Crystal; System; Functional; Remark; Result
dissociation of adsorbed AlHBr2 into adsorbed AlHBr and an adsorbed Br atom on Al-terminated γ-TiAl(110); -; r2SCAN+rVV10//rev-vdW-DF2; "this method puts whole depositions too far uphill; the slab's lower magnetic state isn't used"; reaction energy with each species adsorbed separately 0.31 eV
surface reaction cyclo[CH2CH2CHCHCH](ads) → CpH(ads) + H(ads) on W(110); -; optB88-vdW//rev-vdW-DF2; not checked against measurements; reaction energy with each species adsorbed separately -0.60 eV
Cu2O(100) with 5.6 bridging OH per nm² (a model of copper's native oxide); "reaction [C5H7O2]* + Ru(tmm)(CO)3 → [C5H7O2]Ru(tmm)(CO)2* + CO (Ru(tmm)(CO)3 = tricarbonyl(trimethylenemethane)ruthenium) at a full inhibitor layer of acetylacetone (enol) (bound by Hacac + OH* → C5H7O2* + H2O; 2.8 per nm²), less one molecule per cell,, 1.43 nm² cell"; r2SCAN+rVV10; not checked against measurements; ΔE, separated reactants → adsorbed products 0.79 eV
Nb(110) with a terrace F coverage of 3.3 nm⁻²; etch step *NbO + *F → NbOF(g) (the Nb is an adatom, and takes F from the terrace), 1.23 nm² cell; r2SCAN+rVV10; "not checked against measurements; the open-shell product is less sure"; "energy of reaction with the products at infinite separation 5.27 eV; E_des of the gaseous product 5.01 eV; ΔE_des of the volatile product from its most stable adsorbed configuration located 5.47 eV"
CH3O* dissociation to CH3* + O* at the (111) surface of platinum; -; r2SCAN+rVV10//rev-vdW-DF2; not checked against measurements; reaction energy with each species adsorbed separately -0.35 eV
reaction Hf(N(CH3)2)2* + H* → Hf(N(CH3)2)* + HN(CH3)2* on Si-terminated HfSi(210) (axes b < c < a); -; r2SCAN+rVV10//rev-vdW-DF2; this method puts whole depositions too far uphill; reaction energy with each species adsorbed separately 0.73 eV
dissociation of adsorbed HCOOH into adsorbed CHOH and O on Cl-precovered Mo(110) (8.9 Cl atoms per nm²); 1.12 nm² cell; RPBE//rev-vdW-DF2; "not checked against measurements; the layer rearranges into a higher form than its reference, and a lower one may exist"; reaction energy with each species adsorbed separately 0.83 eV
decomposition of surface-bound SiCl3OCH3 to surface-bound CH3O and SiCl3 on silicon-terminated NbSi2(10-12); -; r2SCAN+rVV10//rev-vdW-DF2; not checked against measurements; reaction energy with each species adsorbed separately -0.80 eV